Computed values

| Formula | Case | Method | Remark | Work of separation at the weakest cut [J m-2] |
|---|---|---|---|---|
| the fcc Cu(001) / 15.6 O atoms per nm² / fcc Cu(001) junction | listed from the bottom up, close-packed rows parallel | RPBE | the same calculation in r2SCAN missed its lab check; an idealized interface; the parted faces rebuild; a lower structure may exist | 0.20 |